formula  space group  system  theory  remark  result
InCr4NiSe8  I-4m2  Se-site I (next to 3 Cr and 1 Ni), 1 of 16 replaced  HSE06  doubtful  total spin moment ms of the cell 22.89 μB; max. atomic spin moment ms 3.278 μB
YMnRuC2  I-4m2  neutral Ru vacancy, 25-atom cell  GAM  doubtful  total spin moment ms of the cell 5.247 μB
BaSnNb2O8  P-1  neutral Nb vacancy, cell size N_atoms = 36  GAM  -  total spin moment ms of the cell 1 μB; max. atomic spin moment ms 0.337 μB
Rb2Co2NiS4  Fmmm  Fe substituting for Ni, 1 in 4  PBEsol  -  total spin moment ms of the cell 10 μB; max. atomic spin moment ms 2.050 μB
Ga6PAs2Sb3  P3m1  neutral H at an interstitial site, cell size N_atoms = 36  HISS  doubtful  total spin moment ms of the cell 0.500 μB; max. atomic spin moment ms 0.039 μB
zinc-blende aluminum monophosphide  -  Al-site Ni, 1 of 27 replaced  HSE06  -  total spin moment ms of the cell 3 μB; max. atomic spin moment ms 1.379 μB
MgCd2HgS4  Pm  neutral Hg vacancy, cell size N_atoms = 32  r2SCAN  -  total spin moment ms of the cell 1.934 μB; max. atomic spin moment ms 0.250 μB
MgSO4 (anhydrous magnesium sulfate)  I-4  S-site vanadium, 1 of 4 replaced  PBEsol  -  total spin moment ms of the cell 1 μB; max. atomic spin moment ms 0.204 μB
L12 Fe3Ge  -  Ge-site Sb, 1 of 8 replaced  PBEsol  doubtful  total spin moment ms of the cell 49.22 μB
MnNiF6  R-3  neutral Mn on the Ni site, cell size N_atoms = 32  EV93  -  total spin moment ms of the cell 23 μB; max. atomic spin moment ms 4.122 μB
Sc2ZnVO6  P1  neutral Sc vacancy (site 2 of 2), 30-atom cell  LDA  -  total spin moment ms of the cell 0.000 μB; max. atomic spin moment ms 0.000 μB
KLuO2  R-3m  neutral Lu on the K site, cell size N_atoms = 28  LDA  -  total spin moment ms of the cell 0.003 μB; max. atomic spin moment ms 0.001 μB